Q: What does r²SCAN+rVV10 give for Rb₂AgAcBr₆ in P2₁/c?
A: The mean Bader charge (Rb) is 0.85 e, the mean Bader charge (Ag) is 0.56 e, the mean Bader charge (Ac) is 2.14 e and the mean Bader charge (Br) is -0.73 e.

Task: estimate the r²SCAN result for anhydrous carnotite (KUVO₆).
Answer: mean Bader charge (K) 0.91 e, mean Bader charge (U) 3.06 e, mean Bader charge (V) 2.28 e and mean Bader charge (O) -1.04 e

Task: estimate the r²SCAN result for LaZrS₃ in Pnma.
Answer: mean Bader charge (La) 1.88 e, mean Bader charge (Zr) 1.98 e and mean Bader charge (S) -1.29 e

Task: estimate the r²SCAN result for YSc2Pd2 in P4/mbm.
Answer: mean Bader charge (Y) 1.06 e, mean Bader charge (Sc) 1.49 e and mean Bader charge (Pd) -2.02 e

Task: estimate the r²SCAN result for SrFeZnGa2 in P4/mmm.
Answer: mean Bader charge (Sr) 1.36 e, mean Bader charge (Fe) -0.38 e, mean Bader charge (Zn) -0.26 e and mean Bader charge (Ga) -0.36 e

Task: estimate the r²SCAN result for potassium trifluoromethanolate in P2₁/c.
Answer: mean Bader charge (K) 0.92 e, mean Bader charge (C) 2.44 e, mean Bader charge (O) -1.34 e and mean Bader charge (F) -0.67 e

Q: What does r²SCAN give for Bi₃Ga₅O₁₂ in Ia3̄d?
A: The mean Bader charge (Bi) is 2.00 e, the mean Bader charge (Ga) is 1.95 e and the mean Bader charge (O) is -1.31 e.

Task: estimate the r²SCAN+U result for CaNiTi(PO4)3 in R3c.
Answer: mean Bader charge (Ca) 1.69 e, mean Bader charge (Ni) 1.59 e, mean Bader charge (Ti) 2.50 e, mean Bader charge (P) 3.90 e and mean Bader charge (O) -1.46 e

Q: What does r²SCAN give for Hf₄Mo₂C₃As₃ in C2/c?
A: The mean Bader charge (Hf) is 1.85 e, the mean Bader charge (Mo) is 1.03 e, the mean Bader charge (C) is -1.93 e and the mean Bader charge (As) is -1.22 e.

Q: What does r²SCAN+U give for K₂NiRhF₆ in I4/mmm?
A: The mean Bader charge (K) is 0.90 e, the mean Bader charge (Ni) is 1.49 e, the mean Bader charge (Rh) is 1.27 e and the mean Bader charge (F) is -0.76 e.

Task: estimate the r²SCAN result for ordered Y₄Sn₀.₅Ge₂.₅ in I4̄.
Answer: mean Bader charge (Y) 1.61 e, mean Bader charge (Sn) -2.07 e and mean Bader charge (Ge) -2.16 e

Task: estimate the r²SCAN result for Sr₃Ag₃Au₂ in Cmcm.
Answer: mean Bader charge (Sr) 1.38 e, mean Bader charge (Ag) -0.67 e and mean Bader charge (Au) -1.06 e

Task: estimate the r²SCAN result for Co2NiGa in Cmcm.
Answer: mean Bader charge (Co) 0.02 e, mean Bader charge (Ni) -0.32 e and mean Bader charge (Ga) 0.27 e

Q: What does r²SCAN+U give for NiCr₃P₆Te₂O₂₄ in P1?
A: The mean Bader charge (Ni) is 1.44 e, the mean Bader charge (Cr) is 2.02 e, the mean Bader charge (P) is 3.88 e, the mean Bader charge (Te) is 2.18 e and the mean Bader charge (O) is -1.46 e.

Q: What does r²SCAN give for LaNi₂GaSb in P4/nmm?
A: The mean Bader charge (La) is 1.53 e, the mean Bader charge (Ni) is -0.47 e, the mean Bader charge (Ga) is -0.10 e and the mean Bader charge (Sb) is -0.48 e.

Task: estimate the r²SCAN+rVV10 result for FrRaBi in Pnma.
Answer: mean Bader charge (Fr) 0.61 e, mean Bader charge (Ra) 1.23 e and mean Bader charge (Bi) -1.84 e